Simulation summary

hydroxylated α-cristobalite SiO2(101) (single silanols, 4.9 OH/nm²), band of the Si-O stretch of OH bonded to Si (mixed with the bend of OH bonded to Si; motion of the slab's own bonds; 6 modes per cell) at the reacting site before the step O-H* + SiMe2(NMe2)2 → O-SiMe(NMe2)2* + CH4, 1.6 nm² per periodic cell by DFT-PBEsol → d_avg of the bonds involved in the stretching mode 1.641 Å